In2PBi (11-20) in R3m, No. 160 (4.4 Å thick film) was studied in GGA-PBEsol, where its ionization potential equals 4.87 eV.